formula & system & method & remark & result \\
\hline
H-terminated Si(110) (one H per surface Si atom) & etch step (*Si)(*SiH)2SiH + HBr(g) → (*SiH)2SiHBr + *SiH (HBr breaking the Si-Si back bond), 1.25 nm² surface cell & r2SCAN+rVV10 & - & barrier ZPE correction (referenced to the adsorbed initial state) -0.05 eV; ΔZPE (separated reactants → TS) -0.04 eV; zero-point contribution to the adsorption energy of the reactant 0.01 eV; vibrational zero-point correction to the product energy with respect to the infinitely separated reactants 0.07 eV \\
a-SiO2 (4.1 OH/nm²) & etch step (*O)2Si(OH)2 + H3PO4(g) → (*O)Si(OH)2(OPO(OH)2) + *OH (H3PO4 breaking the Si-O back bond; once the site has reacted with 1 H2O), four-coordinate Si site, Si-O = 1.61/1.63/1.63/1.63 Å in the initial state, 1.63 Å bond dissociates, 1.45 nm² periodic cell & r2SCAN+rVV10 & one patch of a glass that a learned potential made; one site of one small amorphous model; the surface is metastable, as it has a lower form & barrier ZPE correction (referenced to the adsorbed initial state) -0.05 eV; ΔZPE (separated reactants → TS) 0.02 eV; zero-point contribution to the adsorption energy of the reactant 0.07 eV; vibrational zero-point correction to the product energy with respect to the infinitely separated reactants 0.05 eV \\
H-terminated Ge(111) & reaction SiH2Cl2(g) + H* → SiH2Cl* + HCl(g) (exchange with a surface group; the two bonds swap partners) at a surface Ge atom, 1.25 nm² surface cell & r2SCAN+rVV10 & - & zero-point vibrational contribution to the activation energy out of the adsorbed precursor state -0.07 eV; ZPE(TS) − ZPE(separated reactants) -0.06 eV; ZPE contribution to the adsorption energy of the precursor state before reaction 0.01 eV; difference in zero-point energy between the separated products and the separated reactants (products minus reactants) -0.05 eV \\
clean Si(001)-2×1, with its top layer of Ge & reaction Si2H6(g) → Si2H5* + H* (dissociative adsorption) at the two atoms of one dimer (bare Ge and bare Ge), 2.36 nm² cell & r2SCAN+rVV10 & - & zero-point vibrational contribution to the activation energy out of the adsorbed precursor state -0.04 eV; ZPE(TS) − ZPE(separated reactants) -0.02 eV; ZPE contribution to the adsorption energy of the precursor state before reaction 0.02 eV; ΔE_ZPE of the product state, referenced to the separated reactants 0.02 eV \\
amorphous Si3N4 with F and NH surface densities of 4.3 and 4.3 nm⁻², respectively & etch step (*N)SiF3 + H(g) → *NH + SiF3(g) (H• breaking the last Si-N back bond, from the N side; once the site has reacted with 2 HF), at a site with one Si that starts bonded to F at 1.57, F at 1.58, F at 1.58 and N at 1.67 Å, whose 1.67 Å bond breaks, 1.16 nm² cell & r2SCAN+rVV10 & one patch of a glass that a learned potential made; one site of one small amorphous model; the surface is metastable, as it has a lower form & barrier ZPE correction (referenced to the adsorbed initial state) 0.06 eV; ΔZPE (separated reactants → TS) 0.09 eV; zero-point contribution to the adsorption energy of the reactant 0.03 eV \\
Mo(110)-(2×1)-O surface (0.5 ML, threefold hollow sites) & reaction H2S → SH* + H* (dissociative adsorption), 1.12 nm² surface cell & r2SCAN+rVV10 & - & zero-point vibrational contribution to the activation energy out of the adsorbed precursor state -0.10 eV; ZPE(TS) − ZPE(separated reactants) -0.01 eV; ZPE contribution to the adsorption energy of the precursor state before reaction 0.08 eV; ΔE_ZPE of the product state, referenced to the separated reactants 0.15 eV \\
clean (110) facet of rutile-structured SnO2 & ligand transfer O* + SOCl2 → O-SOCl* + Cl*, which hands Cl to a top Sn atom (originally bonded to 5 O), 1.29 nm² surface cell & r2SCAN+rVV10 & sensitive to the slab's thickness & ZPE correction to E_a (from the adsorbed state) -0.01 eV; ΔZPE of the transition state relative to the separated reactants 0.01 eV; zero-point energy contribution to the adsorption energy prior to reaction 0.02 eV; zero-point contribution to the reaction energy, referenced to the separated reactants and taken to the product 0.05 eV \\
GaN(10-10) passivated with a single OH on every outermost Ga and a single H on every outermost N & etch step *Ga + *OH + HF(g) → *Ga-F + H2O(g) (HF turning OH into H2O), 0.99 nm² surface cell & r2SCAN+rVV10 & - & barrier ZPE correction (referenced to the adsorbed initial state) -0.02 eV; ΔZPE (separated reactants → TS) 0.08 eV; zero-point contribution to the adsorption energy of the reactant 0.1 eV; zero-point correction ΔE_ZPE to the energy of reaction from isolated reactants to isolated products 0.00 eV \\
β-ZrF4(100) with one added ZrF4 unit & ligand transfer F* + Hacac → acac* + HF, which hands acac to the added Zr atom (originally bonded to 6 F), 1.54 nm² cell & r2SCAN+rVV10 & the saddle may be that of another motion & ZPE correction to E_a (from the adsorbed state) -0.08 eV; ΔZPE of the transition state relative to the separated reactants -0.04 eV \\
H-terminated Si(001)-(2×1) with one subsurface C atom directly below the reaction site & reaction Si2H6(g) + H* → SiH3* + SiH4(g) (exchange with a surface group; the molecule's Si atom gives one of its own H atoms to the leaving group, and takes the surface's) at a surface Si atom, 2.36 nm² surface cell & r2SCAN+rVV10 & - & zero-point vibrational contribution to the activation energy out of the adsorbed precursor state -0.05 eV; ZPE(TS) − ZPE(separated reactants) -0.01 eV; ZPE contribution to the adsorption energy of the precursor state before reaction 0.04 eV; difference in zero-point energy between the separated products and the separated reactants (products minus reactants) -0.02 eV \\
hydroxyl-terminated α-Al2O3(0001), 15.3 bridging OH per nm² & reaction O-AlMeCl* + H2O → O-AlCl(OH)* + CH4 (co-reactant's ligand exchange; following O-H* + AlMe2Cl → O-AlMeCl* + CH4; the grafted Al is bonded to one O and two OH of the surface), 1.37 nm² surface cell & r2SCAN+rVV10 & - & zero-point vibrational contribution to the activation energy out of the adsorbed precursor state -0.08 eV; ZPE(TS) − ZPE(separated reactants) 0.01 eV; ZPE contribution to the adsorption energy of the precursor state before reaction 0.09 eV; difference in zero-point energy between the separated products and the separated reactants (products minus reactants) 0.07 eV \\